Simulation summary

formula  space group  case  theory  remark  result
Al2O3/Al0.25Ga0.75N(0001)  -  Al atom (bonded to 5 O at 1.77 to 2.25 Å; 3.3 Å from the defect's centre; 1.9 Å into the amorphous Al2O3 from the interface at the Ga face (0001) of Al0.25Ga0.75N) at interstitial H (charge +1; 0.7 Å into the amorphous Al2O3 from the interface at the Ga face (0001) of Al0.25Ga0.75N) in a stack  PBEsol ΔSCF on HSE06 geometries  atoms' shifts narrowly missed their lab check; one small model of the interface; the glass has partly ordered; a bond of the stack has broken; the frozen core made Al's shifts 12% off in test molecules; includes this model's interface dipole  Al 2p binding energy minus its average over interior sites of the Al0.25Ga0.75N without the defect 1.23 eV; ΔE_init(Al 2p) relative to the mean binding energy inside defect-free Al0.25Ga0.75N 0.58 eV; final-state shift ΔE_fin(Al 2p) relative to the defect-free Al0.25Ga0.75N interior mean 0.65 eV
all-amorphous Al2O3-on-InGaZnO4 stack  -  Al atom (bonded to 3 O at 1.75 to 1.77 Å and 1 N at 1.88 Å; bonded to the added N; 1.8 Å into the amorphous Al2O3 from the interface) at an O vacancy with 2 N in place of 2 O beside it (charge +3; spin moment 1 μB; 0.5 Å into the amorphous Al2O3 from the interface) in a stack  HSE06 ΔSCF  atoms' shifts narrowly missed their lab check; one small model of the interface; the mean of any spin-split line; includes a wider rearrangement of the stack; an unsure alignment; atoms move off their sites; the frozen core made Al's shifts 12% off in test molecules  Al 2p chemical shift from the average binding energy in the bulk-like region of the amorphous Al2O3 in the absence of the defect 0.67 eV
all-amorphous Al2O3-on-SiO2 stack  -  Al atom (bonded to 3 O at 1.79 to 1.89 Å and 1 Al at 2.73 Å; 1.5 Å from the defect's centre; 2.1 Å into the amorphous Al2O3 from the interface) at an O vacancy (charge 0; 2.6 Å into the amorphous Al2O3 from the interface) in a stack  HSE06 ΔSCF  atoms' shifts narrowly missed their lab check; one small model of the interface; the frozen core made Al's shifts 12% off in test molecules  Al 2p chemical shift from the average binding energy in the bulk-like region of the amorphous Al2O3 in the absence of the defect -0.92 eV
all-amorphous Al2O3-on-InGaZn4O7 stack  -  Al atom (bonded to 4 O at 1.70 to 1.94 Å; 3.1 Å from the defect's centre; 0.3 Å into the amorphous InGaZn4O7 from the interface) at an O vacancy (charge +2; 1.0 Å into the amorphous InGaZn4O7 from the interface) in a stack  HSE06 ΔSCF  atoms' shifts narrowly missed their lab check; one small model of the interface; includes a wider rearrangement of the stack; the frozen core made Al's shifts 12% off in test molecules; includes this model's interface dipole  Al 2p chemical shift from the average binding energy in the bulk-like region of the amorphous Al2O3 in the absence of the defect 0.27 eV
HfO2 (amorphous) contacted on both sides by Ti3AlC(001)  -  Al atom (bonded to 1 N at 2.07 Å and 5 Ti at 2.65 to 3.00 Å; bonded to the added N; in the electrode's outer plane) at interstitial N (0.3 Å outside the electrode's outer plane) in a stack  PBEsol ΔSCF on r2SCAN geometries  atoms' shifts narrowly missed their lab check; one small model of the interface; the stack's own moments are left out; the frozen core made Al's shifts 12% off in test molecules  ΔBE (Al 2p, same atom, with defect minus without) 0.42 eV; initial-state component of the Al 2p CLS vs. the same atom in the defect-free cell 0.30 eV; final-state relaxation contribution to the Al 2p BE shift vs. the same atom with no defect 0.12 eV
Si3N4 on the polar faces of Al0.25Ga0.75N  -  Al atom (bonded to 3 N at 1.80 to 2.06 Å and 1 Si at 2.55 Å; 2.7 Å from the defect's centre; 0.6 Å into the Al0.25Ga0.75N from the interface at the N face (000-1) of Al0.25Ga0.75N) at an N vacancy (charge -1; 3.3 Å into the Al0.25Ga0.75N from the interface at the N face (000-1) of Al0.25Ga0.75N) in a stack  r2SCAN ΔSCF on HSE06 geometries  atoms' shifts narrowly missed their lab check; one small model of the interface; the frozen core made Al's shifts 12% off in test molecules  Al 2p binding energy minus its average over interior sites of the Al0.25Ga0.75N without the defect -1.01 eV
rhombohedral lanthanum aluminate  R-3c  hydrogen-hydrogen pair (H_i–H_i), charge +2, atom: Al with 6 O at 1.82 to 2.03 Å, 2.0 Å from the defect  PBEsol ΔSCF on r2SCAN geometries  such values missed their lab check, which had only other elements  Al 2p core-electron binding energy shift (ΔCEBE) relative to the pristine lattice 0.46 eV
amorphous Al2O3 on β-Ga2O3(-201)  -  Al atom (bonded to 5 O at 1.80 to 1.90 Å; 3.4 Å from the defect's centre; 4.0 Å into the amorphous Al2O3 from the interface) at an O vacancy (charge 0; 1.9 Å into the amorphous Al2O3 from the interface) in a stack  PBEsol ΔSCF on HSE06 geometries  atoms' shifts narrowly missed their lab check; one small model of the interface; the glass has partly ordered; the frozen core made Al's shifts 12% off in test molecules  ΔBE (Al 2p, same atom, with defect minus without) -0.08 eV; initial-state component of the Al 2p CLS vs. the same atom in the defect-free cell -0.01 eV; final-state relaxation contribution to the Al 2p BE shift vs. the same atom with no defect -0.07 eV
diamond-cubic Ge  Fd-3m  Al on Ge's site next to interstitial Li, at the measured lattice, charge 0, atom: Al with 4 Ge at 2.41 to 2.49 Å and 1 Li at 2.55 Å, part of the defect  HSE06 ΔSCF on r2SCAN geometries  such values missed their lab check, which had only other elements; one k-point can split like atoms by about 0.3 eV  Al 2p BE shift referenced to the aluminum-on-germanium defect with charge -1 0.40 eV
all-amorphous HfO2-on-Al2O3 stack  -  Al atom (bonded to 5 O at 1.77 to 1.94 Å; 2.3 Å from the defect's centre; 2.1 Å into the amorphous Al2O3 from the interface) at interstitial H (charge +1; 1.9 Å into the amorphous Al2O3 from the interface) in a stack  HSE06 ΔSCF  atoms' shifts narrowly missed their lab check; one small model of the interface; the frozen core made Al's shifts 12% off in test molecules  ΔBE (Al 2p, same atom, with defect minus without) 0.78 eV
amorphous Al2O3 between W(110) electrodes with 6.2 more O per nm²  -  Al atom (bonded to 5 O at 1.81 to 1.95 Å; bonded to the added O; 3.0 Å into the amorphous Al2O3 from the electrode's outer plane) at interstitial O (1.3 Å outside the electrode's outer plane) in a stack  PBEsol ΔSCF on r2SCAN geometries  atoms' shifts narrowly missed their lab check; one small model of the interface; the stack has a lower, rebuilt form; the shift's zero is unsure by a few tenths of an eV; the frozen core made Al's shifts 12% off in test molecules  shift in the aluminum 2p core-electron binding energy from its mean between 3 and 5.5 Å from the metal in defect-free amorphous Al2O3 0.00 eV; initial-state contribution to the Al 2p core-level shift relative to the average line 3 to 5.5 Å from the metal in defect-free amorphous Al2O3 0.05 eV; core-hole screening contribution to the Al 2p binding energy shift, referenced to the average over sites 3–5.5 Å from the metal in defect-free a-Al2O3 -0.05 eV
Al2O3/4H-SiC(0001)  -  Al atom (bonded to 1 O at 1.79 Å, 1 C at 1.99 Å and 2 Al at 2.57 to 2.59 Å; 1.2 Å from the defect's centre; 1.2 Å into the amorphous Al2O3 from the interface at the C face (000-1) of 4H-SiC) at an O vacancy (charge -1; spin moment 1 μB; 1.8 Å into the amorphous Al2O3 from the interface at the C face (000-1) of 4H-SiC) in a stack  HSE06 ΔSCF  atoms' shifts narrowly missed their lab check; one small model of the interface; the mean of any spin-split line; the frozen core made Al's shifts 12% off in test molecules  ΔBE (Al 2p, same atom, with defect minus without) -1.90 eV
Al2O3 (amorphous) contacted on both sides by TaN(001)  -  Al atom (bonded to 3 O at 1.75 to 1.79 Å and 1 N at 1.76 Å; 2.4 Å into the amorphous Al2O3 from the electrode's outer plane) in a stack  PBEsol ΔSCF on r2SCAN geometries  atoms' shifts narrowly missed their lab check; one small model of the interface; the stack has a lower, rebuilt form; the shift's zero is unsure by a few tenths of an eV; the frozen core made Al's shifts 12% off in test molecules  ΔE_B(Al 2p) relative to the a-Al2O3 average taken 3–5.5 Å from the metal electrode -1.04 eV; initial-state Al 2p CLS relative to the average line 3 to 5.5 Å into the amorphous Al2O3 from the metal -0.63 eV; electronic relaxation contribution to the Al 2p BE shift vs. the average over aluminum atoms 3 to 5.5 Å from the metal in amorphous Al2O3 -0.41 eV